hydrogenated amorphous silicon carbonitride (a-SiCN:H, 39 at.% H, Si36N22C28H54 cell), reaction Si-N + NH3 → Si-NH2 + H-N of one molecule with one Si-N bond, at one 1.77 Å bond picked for a low transition state, with the attacked Si bonded to 2 N and 2 C, and the leaving N to 1 H and 2 Si at angles of 116° and 118° to the bond, before the molecule comes by r²SCAN+rVV10 (remark: the glass is a bond-switching model) => net charge on the attacked Si by Bader partitioning 2.87 e, Bader charge of the leaving nitrogen -1.93 e